| Crystal | Space group | System | Functional | Electron affinity [eV] |
|---|---|---|---|---|
| beryllium cadmium selenide BeCdSe$_2$ | Pmc2$_1$, orthorhombic | (110)-oriented surface, thickness t = 13.5 Å | DFT (PBEsol) | 3.90 |
| Cs2PdBi2 | Cmcm | (010) surface, 7.6 Å film | r2SCAN+D3(BJ) | 1.61 |